Calculated properties

r2SCANh predicts that SrCd11Zn4S16 (space group #121) has a computed E_gap of 2.4 eV.
r²SCAN gives v_N⁰ in ScHf3N4 (space group #221) a change in net magnetic moment per vacancy of 0.00 μB.
r2SCAN, against HSE06's band edges gives Ge_S in Zn3BeS4 (space group #160) a donor ionization energy ΔED from the conduction band edge of 2.80 eV, an energy of the defect's acceptor level (E_VBM = 0) of 2.06 eV and a min(ET − EV, EC − ET) for the deepest defect level of 1.77 eV.
r²SCAN gives a (111)-oriented surface of Ca3Mg7Pt4 (space group #12) a γ_surf of 0.9 J/m^2.